Computed values

LDA gives the (100) surface of tetragonal ZrOS (P4/nmm) (5.4 Å film) (remark: doubtful: it includes the strain energy of another functional's geometry) a surface energy γ of 1.63 J m⁻².

GGA-PBEsol predicts that InAu3(100) (Pmmn) (9.4 Å thick film) has a surface energy γ of 0.85 J m⁻².

GGA-PBE gives the (100) surface of LaAlO3 (I4/mcm) (8.1 Å film) a surface energy γ of 1.15 J m⁻².

LDA gives Pd2CoFe(110) (Pmmm) (8.8 Å thick film) (remark: doubtful: it includes the strain energy of another functional's geometry) a surface energy γ of 2.05 J m⁻².

PET-OMat-S (machine-learned potential) predicts that AgAu3(010) (C2/m) (7.2 Å thick film) has a surface energy γ of 0.89 J m⁻².

rev-vdW-DF2 gives TaAgS3(110) (Cmcm) (6.6 Å thick film) (remark: doubtful: it includes the strain energy of another functional's geometry) a surface energy γ of 1.02 J m⁻².

LDA gives PdCo(100) (Pmmn) (5.3 Å thick film) (remark: doubtful: it includes the strain energy of another functional's geometry) a surface energy γ of 2.58 J m⁻².

r2SCAN+rVV10 gives CoYSrO4(100) (I4mm) (9.2 Å thick film) (remark: doubtful: it includes the strain energy of another functional's geometry) a surface energy γ of 1.70 J m⁻².

GGA-PBE predicts that InLuO3(100) (C2/m) (17.5 Å thick film) has a surface energy γ of 0.99 J m⁻².

r2SCAN+D4 predicts that B3 magnesia(110) (9.8 Å thick film) (remark: doubtful: it includes the strain energy of another functional's geometry) has a surface energy γ of 1.55 J m⁻². As measured, MgO (Fm-3m) has a mean surface energy of 1 J/m² (298 K, in vacuum).

WC gives the (110) surface of MoNi4 (I4/m) (12.2 Å film) (remark: doubtful: it includes the strain energy of another functional's geometry) a surface energy γ of 2.85 J m⁻².

r²SCAN gives GeSi2N4(010) (P21/m) (7.4 Å thick film) (remark: doubtful: it includes the strain energy of another functional's geometry) a surface energy γ of 2.75 J m⁻².